Calculated properties

Compound; Symmetry; Case; Method; Remark; Cell volume per atom [Å³/atom]
monoclinic WPtS₂Se₂; C2/m, no. 12; -; r²SCAN+rVV10; -; 20.6
rhombohedral SbCrF₆; R-3, no. 148; -; PET-OMat-S (machine-learned potential); doubtful: it relaxed to a cell whose proportions differ from the given one's by over 8%; 16.9
Ba2Ag3Ga; Pmm2; -; AM05; -; 27.9
trigonal Fe₂CoIr₆; P-31m, no. 162; +4.5% (0001) biaxial strain; DFT-PBEsol; -; 14.0
Mn2N; P63/mmc; +1.2% biaxial strain in the (0001) plane; DFT-PBEsol; -; 8.6
tetragonal TiNb₂N; P4/nmm, no. 129; -; DFT-r2SCAN; -; 14.1
rhombohedral AgKH₂; R3m, no. 160; -; MACE-MPA-0+D3(BJ) (machine-learned potential); -; 14.2
MgYZn2In; F222; -; DFT-r2SCAN; -; 20.8
hexagonal AgCuAl₂O₄; P-6m2, no. 187; -; r²SCAN+rVV10; -; 10.4
trigonal NbWMo₄; P3m1, no. 156; -; PET-MAD-S 1.6 (machine-learned potential); -; 16.1
hexagonal Nb₄Au₃; P6/mmm, no. 191; -; DFT-PBEsol; -; 17.4
orthorhombic PtRh₂Cu; Cmmm, no. 65; -; DFT-r2SCAN; -; 13.7
tetragonal MoAl₄; I4/m, no. 87; -; SOGGA; -; 15.0
Sr3Ti2SnO9; P-3m1; -2.4% uniaxial strain along [11-20]; DFT-PBEsol; -; 12.2
tetragonal Fe₂AlSi; P4/mmm, no. 123; -; DFT (LDA); -; 10.5
monoclinic In₂ZnGeN₄; Pm, no. 6; -; HISS; -; 13.3